| Crystal | Symmetry | Case | Method | Remark | Result |
|---|---|---|---|---|---|
| CH$_{3}$NCH(ads) → CH$_{3}$N(ads) + CH(ads) on mixed-terminated (Si/Ti) Ti$_{5}$Si$_{3}$(0001) | - | - | RPBE//rev-vdW-DF2 | the program warned about an electronic state | activation barrier relative to the adsorbed reactant 1.10 eV |
| ZrSiO4 | I41/amd | N on O's site next to P on Si's site, charge -1, spin 1/2, about C1 symmetry, nucleus: O with 1 P at 1.55 Å and 2 Zr at 2.25 to 2.27 Å, 2.27 Å from the atom with the most spin | r2SCAN on HSE06 geometries | this charge is never the stable one; in a test radical the isotropic part was over 25% off the all-electron value | ¹⁷O Fermi contact term 2.30 MHz; ¹⁷O anisotropic hfi parameter (A∥ − a)/2 -0.49 MHz |
| amorphous gallium-zinc oxide (5:1 Ga:Zn) | - | O atom (bonded to 3 Ga; 3.38 Å from the defect) at interstitial H (charge -1; as a hydroxyl; nearest metals Ga at 2.3 Å, Ga at 2.3 Å, Zn at 3.0 Å, Ga at 3.0 Å and Ga at 3.1 Å) | LAK on r2SCAN geometries | such values missed their lab check; a learned potential made the glass; the structure isn't a minimum in HSE06; metals trap two of the electrons | ¹⁷O quadrupole coupling C_Q (eQV_zz/h) 5.32 MHz |
| gaseous N2 | - | name: nitrogen | binary-encounter-Bethe (BEB) theory on G0W0 levels//ωB97X-D3(BJ) | not checked against measurements | total electron impact ionisation cross-section at 500 eV 1.49 Å²; total electron impact ionisation cross-section at 1000 eV 0.928 Å² |
| transition structure for the gas-phase insertion reaction between Si(CH$_{3}$)$_{4}$ and SiF$_{2}$ to give CH$_{3}$Si(CH$_{3}$)$_{2}$SiF$_{2}$CH$_{3}$ | - | singlet path | ωB97X-D3(BJ) | - | Si-C distance (breaking bond) 2.28 Å; MBO(Si–C) for the breaking bond 0.44; Si···Si distance (forming bond) 2.37 Å; Mayer bond index of the incipient Si–Si bond 0.85; length of the forming Si–C bond 2.10 Å; Mayer bond order of the developing silicon–carbon bond 0.69 |
| a-InGaZnO (In:Ga:Zn = 1:3:2) | - | O atom (neighbours Ga at 1.85 Å (which has 4 O), Zn at 2.07 Å (5 O), In at 2.09 Å (5 O); 2.43 Å from the defect) at an O vacancy (charge +2; the missing O was bonded to 1 In and 2 Ga; nearest metals Ga at 2.4 Å, In at 2.5 Å, Ga at 2.5 Å, Zn at 2.9 Å and Zn at 3.3 Å), 1 eV broadening, energy scale calibrated to ZnO's measured peak | r2SCAN with half a core hole | not checked against measurements; a learned potential made the glass | absolute height of the 1st of 2 peaks in the oxygen K-edge absorption spectrum 1.25 Mb; absolute height of the 2nd of 2 peaks in the oxygen K-edge absorption spectrum 0.82 Mb |
| α-Al$_{2}$O$_{3}$ | R$\bar{3}$c | Zn substituting for Al complexed with an O monovacancy, in its lowest form at each charge | r²SCAN | not checked against measurements | Ω$_{rel}$ at q = 0 3.1 Å3 |
| HfSiO4 | I41/amd | Al on Si's site next to Al on Si's site, in its lowest form at each charge | HSE06 | the pair may not be bound; not checked against measurements | thermodynamic transition level ε(0/-2) relative to the valence band maximum at a hydrostatic volumetric strain of -1.5% 1.231 eV; thermodynamic transition level ε(0/-2) relative to the valence band maximum at a hydrostatic volumetric strain of +1.5% 1.177 eV; ε(0/-2) − E$_{VBM}$ at -2% biaxial (001) strain 1.271 eV; ε(0/-2) − E$_{VBM}$ at +2% biaxial (001) strain 1.148 eV; Fermi level above E$_{V}$ at which the stable charge state changes between 0 and -2, for the lowest-energy defect orientation at -1% strain under uniaxial stress along [100] 1.227 eV; Fermi level above E$_{V}$ at which the stable charge state changes between 0 and -2, for the lowest-energy defect orientation at +1% strain under uniaxial stress along [100] 1.201 eV |
| c-BN | - | Ni substituting for B, charge -1, spin 1, about Cs symmetry, nucleus: B with 4 N at 1.49 to 1.59 Å, 2.56 Å from the atom with the most spin | HSE06 | in a test radical the isotropic part was over 25% off the all-electron value | smallest-magnitude principal value of the ¹¹B hyperfine tensor 2.48 MHz; middle ¹¹B hyperfine tensor eigenvalue (ordered by magnitude) 2.72 MHz; principal ¹¹B hyperfine coupling constant with the largest absolute value 6.53 MHz; core-polarization contribution to the ¹¹B isotropic hyperfine coupling constant -0.14 MHz |
| Al | Fm$\bar{3}$m | Ru_Al-N_i pair, 108-site supercell, 3.45 Å apart, sharing 2 host neighbours, N beside 4 Al | RPBE on rescaled r2SCAN geometries | not checked against measurements; may not be converged with the k-mesh | pair binding energy (positive when binding is favorable) -0.033 eV |
| ZrCp(NMe2)3 adsorbed on bare wurtzite ZnO(10-10) | - | coverage 0.54 per nm², intact | rev-vdW-DF2//r2SCAN+rVV10 | not checked against measurements; partly dissociated, with a bond stretched by over 18% | E$_{slab}$+ads − E$_{slab}$ − E$_{ads}$,free -2.63 eV |
| (2×2)-O_hcp/Ru(0001) at θ_O = 0.25 | - | C atom (bonded to H, 2 C and Ni; one of 4 alike) of intact adsorbed NiCp2, coverage 0.99 per nm² | r2SCAN on r2SCAN+rVV10 geometries | partly dissociated, with a bond stretched by over 18% | Bader charge on C in the ground state -0.04 e; Bader charge of C with the core hole (hole charge included) -1.24 e; Bader electrons gained by the adsorbate upon core-hole creation (overestimates the charge transfer) 0.84; difference between the highest and lowest initial-state C 1s shifts of like atoms 0.11 eV |
| monoclinic HfO$_{2}$ | P2$_{1}$/c | Al substituting for Hf complexed with Al substituting for Hf, charge -1, spin 1/2, about C1 symmetry, nucleus: Al with 4 O at 1.84 to 1.88 Å, part of the defect, 2.62 Å from the atom with the most spin | PBEsol on HSE06 geometries | this charge is never the stable one | quadrupole coupling constant C$_{Q}$(²⁷Al) 9.79 MHz; N↑ − N↓ in the atom's Voronoi cell -0.004 electrons |
| (100)-(2×1) Si$_{0.5}$Ge$_{0.5}$ with one F on each dimer atom | - | etch step F(g) → F (on the site's own Si), with the surface's Si-Si parted (the first reaction of F• near the Si-Ge dimer bond of (*GeF)(*Si)2SiF), at a site where one Si atom starts bonded to F at 1.59, Si at 2.35, Si at 2.36, Ge at 2.47 Å, 1.22 nm² cell | r2SCAN+rVV10 | this method missed its lab check on barriers; a barrierless path may exist; a lower path may exist; another bond may react more easily; its electronic state is in doubt; one random arrangement of the alloy; semilocal DFT tends to lower or remove radicals' barriers; the etchant has already bound at the start; the saddle may be that of another motion | ΔE‡ from an intermediate 0.51 eV; ΔE$_{TS}$ (relative to the separated reactants) -2.79 eV |
| amorphous indium tin oxide (In:Sn = 9:1 in atomic ratio) with interstitial hydrogen | - | 153-atom sample no. 2 | r2SCAN + transition-state theory | a learned potential made the glass; the activation energy is too high, to judge by measurements on In-Ga-Zn oxides | log10 of the defect diffusivity in cm²/s, charge +1, 100 °C -16.2; log10 of the defect diffusivity in cm²/s, charge +1, 200 °C -13.2; log10 of the defect diffusivity in cm²/s, charge +1, 300 °C -11.2; log10 of the defect diffusivity in cm²/s, charge +1, 400 °C -9.9 |
| SiHCl3 adsorbed on Si(110), with one H on each top Si atom | - | coverage 0.80 per nm², intact | ωB97M-V//r2SCAN+rVV10 | not checked against measurements | E$_{slab}$+ads − E$_{slab}$ − E$_{ads}$,free -0.35 eV |
| gas-phase dissociative ionization e⁻ + As(SMe)3 → As(SMe)2⁺ + SMe + 2 e⁻ | - | - | CCSD(T)//ωB97X-D3(BJ) | not checked against measurements | thermodynamic threshold (T = 0 K) 9.26 eV |
| otherwise clean GaP(110) | - | reaction H2(g) + Cl* → H* + HCl(g) (exchange with a surface group; the molecule's H atom bonds to the surface group's Cl atom, and the rest of the molecule stays on the surface) at a surface Ga atom, a neighbouring P bears H, 1.25 nm² cell | RPBE//r2SCAN+rVV10 | not checked against measurements; the saddle covers only part of the step | barrier height relative to the starting point of the path 0.74 eV; ΔE$_{TS}$ (vs. separated reactants) 0.80 eV; reverse barrier (from the adsorbed state) 0.74 eV; overall kinetic barrier (largest E$_{later}$ − E$_{earlier}$ over all pairs of states, counting desorption) 0.81 eV |
| a-InGaZnO (In:Ga:Zn = 5:1:6) | - | O atom (bonded to 3 In and 1 Zn; 3.08 Å from the defect) at an O vacancy with one H 3.3 Å away (charge -1; as H on metal; the missing O was bonded to 2 In and 2 Zn; the metals nearest to the vacant site are In at 1.6 Å, Zn at 1.8 Å, Zn at 2.0 Å, Zn at 2.3 Å and Zn at 3.6 Å) | r²SCAN | such values missed their lab check; a learned potential made the glass; it may ionize in a larger cell; metals trap two of the electrons, and in HSE06 such forms are almost never as stable as charge +1 | ¹⁷O quadrupole coupling C_Q (eQV_zz/h) 1.84 MHz; EFG asymmetry parameter η 0.56 |
| amorphous indium-zinc oxide (5:1 In:Zn) | - | O atom (of a hydroxyl; neighbours In at 2.26 Å (which has 5 O), In at 2.26 Å (6 O), In at 2.30 Å (5 O); H at 1.020 Å; 1.02 Å from the defect) at interstitial H (charge +1; as a hydroxyl; nearest metals In at 2.6 Å, In at 2.6 Å, In at 2.6 Å, In at 2.8 Å and Zn at 2.8 Å), 1 eV broadening, energy scale calibrated to ZnO's measured peak | r2SCAN with half a core hole | not checked against measurements; a learned potential made the glass; includes a lasting rearrangement of the glass | absolute height of the 1st of 3 peaks in the oxygen K-edge absorption spectrum 0.72 Mb; absolute height of the 2nd of 3 peaks in the oxygen K-edge absorption spectrum 0.80 Mb; peak absorption cross section σ$_{peak}$ at the oxygen K edge (3rd peak out of 3) 1.27 Mb |
| clean Mo(110) surface | - | band of the symmetric Mo-C stretch of CH3 bonded to three Mo (one mode per cell) at the reacting site after the step Pt(MeCp)Me3 → Pt(MeCp)Me2* + Me*, 1.1 nm² cell | rev-vdW-DF2 | not checked against measurements; other bonds also changed, which the equation doesn't show; the product may have lower forms | IR intensity per cell with the field normal to the surface 0.2 km/mol |
| α-quartz SiO2(10-10) with 7.6 vicinal silanols per nm², after replacing 5.3 OH per nm² by F | - | 1.31 nm² cell | r2SCAN+rVV10 | - | HOMO level of the slab's upper half relative to vacuum -8.72 eV; CBM of the slab's upper half vs. vacuum -1.77 eV |
| single Fe adatom on the Au(111) surface | - | - | transition-state theory on RPBE with r2SCAN+rVV10's prefactor | the same calculation in r2SCAN+rVV10 missed its lab check on barriers | site-to-site jump frequency per path along the easiest direction at 25 °C 1e+11 s⁻¹ |
| galena (PbS) | Fm-3m | interstitial K, in the growth that favours it most, with chemical potentials relative to the elements of -1.47 eV for K | r2SCAN+rVV10 with HSE06 band edges + a hydrogenic model with r2SCAN's band mass | a lower state may be missing; not checked against measurements | charge-state 0 formation energy (E$_{F}$ at the VB maximum) 2.54 eV |
| CdTe (F-43m) with N on 3.12% of the Te sites (4.5×10²⁰ cm⁻³) | - | periodic array of neutral dopants, at the undoped r2SCAN+rVV10 lattice, no spin-orbit coupling | TASK on r2SCAN geometries | the same calculation in HSE06 missed its lab check | energy upshift ΔE of the fundamental absorption edge -0.033 eV; hole effective mass from the plasma frequency 0.663 m₀; unscreened plasma frequency 0.969 eV |
| OH-terminated amorphous Ta$_{2}$O$_{5}$ (4.7 OH nm⁻²) | - | Hf atom (bonded to 4 Cl, and to 2 O of the surface) of intact adsorbed HfCl4, coverage 0.79 per nm² | r2SCAN+rVV10 | one small patch, and a learned potential made the glass; the surface is metastable, as it has a lower form | d$_{min}$(Hf–Cl) 2.34 Å; longest Hf-Cl bond distance 2.56 Å; minimum adsorbate–substrate bond length d(Hf–O) 2.13 Å; maximum Hf–O bond distance to the substrate 2.18 Å; height h above the top non-H atom of the adsorbate-free slab -0.7 Å |
| AlN | - | Ga substituting for Al complexed with a N monovacancy, net spin 0 μB at charge +3 and 1 μB at charge +2 | HISS | this method missed its lab check | ε(3+/2+) − E$_{v}$ 1.33 eV; E$_{c}$ − ε(3+/2+) 5.29 eV |
| zinc-blende ZnS | - | N substituting for S, with the pure elements as reservoirs | HSE06 | a lower state may be missing; not checked against measurements | defect formation energy with E$_{F}$ halfway between the VBM and CBM 2.71 eV; stable charge state q at midgap E$_{F}$ -1 e; charge-state +2 formation energy (E$_{F}$ at the VB maximum) 3.91 eV; charge-state -1 formation energy (E$_{F}$ at the VB maximum) 4.40 eV |
| Ir(111), with a quarter layer of O in fcc hollows (2×2) | - | band of the Pt-C stretch of CH3 bonded to Pt (2 modes per cell) at the reacting site after the step Pt(MeCp)Me3 → C9H15Pt* + H* (Pt(MeCp)Me3 dissociates at a C-H bond of the ring's methyl), 1.0 nm² cell | rev-vdW-DF2 | the product may have lower forms | mean length of the bonds involved in the stretch 2.062 Å |
| gaseous CoCp(C4H6)⁻ | - | doublet, rearranged, anion of: (butadiene)(cyclopentadienyl)cobalt | B2GP-PLYP-D3(BJ)//ωB97X-D3(BJ) | a ground state's spin is unsure; spin-contaminated | electronic energy of the S = 3/2 state relative to the S = 1/2 state 0.64 eV |
| clean Cu(111) surface | - | C atom (in CH3; bonded to 3 H, and to Cu of the surface) of the adsorbed product of the step AlMe* → Al* + Me* (earlier: AlMe3 monomer dissociates at its bond to Me, then the fragment gives Me to the face), coverage 1.14 per nm² | r2SCAN on r2SCAN+rVV10 geometries | the product may have lower forms | Bader charge on C in the ground state -0.30 e; Bader charge of C with the core hole (hole charge included) -1.15 e; Bader electrons gained by the adsorbate upon core-hole creation (overestimates the charge transfer) 0.73 |
| trigonal Te | P3121 | Br on Te's site | DD-RSH-CAM | an unsure finite-size correction; spin-orbit coupling matters here, and is left out; a charge may not be stable; this method missed its lab check | donor ionization energy (+/0) 0.03 eV; E$_{c}$ − ε(0/-) 0.00 eV |